PBE gives BaGeF6 (space group Fm-3m, no. 225) a net spin moment of 0.00 μB/atom. r2SCAN+rVV10 gives Tl2Be3S4 (space group Ibam) a net spin moment of 0.00 μB/atom. PBEsol gives Rb3Pd4F12 (space group P4/mmm) a net spin moment of 0.00 μB/atom. r2SCAN predicts that ThFe3Co2 (space group P6/mmm, no. 191) has a net spin moment of 1.68 μB/atom. r2SCAN+U+rVV10 gives K2MnTiCl6 (space group Pmc21) a net spin moment of 0.00 μB/atom. PBE predicts that NaBeP (space group P4/nmm) has a net spin moment of 0.00 μB/atom. r2SCAN+rVV10 predicts that AgGaSe2 (space group P3_221, no. 154) has a net spin moment of 0.00 μB/atom. r2SCAN predicts that CsH2AsO4 (space group P2_1, no. 4) has a net spin moment of 0.00 μB/atom. PBE predicts that cubic Mn3Sb has a net spin moment of 0.51 μB/atom. r2SCAN gives GdRhSnH2 (space group P6_3/mmc, no. 194) a net spin moment of 1.50 μB/atom. r2SCAN predicts that Fe2O(PO4) (space group I41md) has a net spin moment of 0.00 μB/atom. r2SCAN gives Li2CoF5 (space group C2/c, no. 15) a net spin moment of 0.00 μB/atom. r2SCAN predicts that Y3Sc2Al5B20 (space group C2/m, no. 12) has a net spin moment of 0.00 μB/atom. r2SCAN+rVV10 gives HgThSe2 (space group R-3m, no. 166) a net spin moment of 0.00 μB/atom. r2SCAN predicts that PtPb2 (space group Fm-3m, no. 225) has a net spin moment of 0.00 μB/atom. r2SCAN predicts that MgPtAs (space group F-43m, no. 216) has a net spin moment of 0.00 μB/atom. r2SCAN gives CaAg (space group Cmcm, no. 63) a net spin moment of 0.00 μB/atom. r2SCAN predicts that NaPb2PdF11 (space group Cm, no. 8) has a net spin moment of 0.00 μB/atom. r2SCAN gives Th3IrAs2 (space group P4/nmm) a net spin moment of 0.00 μB/atom. r2SCAN predicts that Mn3CdN (space group Pm-3m, no. 221) (remark: the magnetic order is undecided) has a net spin moment of 2.09 μB/atom. r2SCAN+U gives CoFeVO5 (space group C2/m, no. 12) a net spin moment of 0.00 μB/atom. r2SCAN+U gives Ni2Fe2Tc2O9 (space group P-3c1, no. 165) a net spin moment of 0.00 μB/atom. r2SCAN gives BaH2 (space group P4/nmm) a net spin moment of 0.00 μB/atom. HSE06 predicts that LiLu2NbO6 (space group P-1, no. 2) has a net spin moment of 0.00 μB/atom. r2SCAN+U gives KScV3O5 (space group Pm) a net spin moment of 0.00 μB/atom. r2SCAN+D4 predicts that LuAgOSe (space group Pcca) has a net spin moment of 0.00 μB/atom. HSE06 gives Rb2HgF4 (space group R3m, no. 160) a net spin moment of 0.00 μB/atom. r2SCAN gives ScPtC (space group F-43m) a net spin moment of 0.00 μB/atom. r2SCAN+rVV10 gives VOCl2 (space group Imm2) a net spin moment of 0.00 μB/atom. HSE06 predicts that CsCuF6 (space group R-3, no. 148) has a net spin moment of 0.00 μB/atom. r2SCAN gives Sr2Ru3PdAs4 (space group C222, no. 21) a net spin moment of 0.00 μB/atom. PBEsol predicts that CsB2F7 (space group P-1, no. 2) has a net spin moment of 0.00 μB/atom.